Task: estimate the r2SCAN meta-GGA result for Co₄Cu₃CaO₁₂ [Im3̄] (remark: the magnetic order is undecided).
Answer: net magnetization 0.05 μB per atom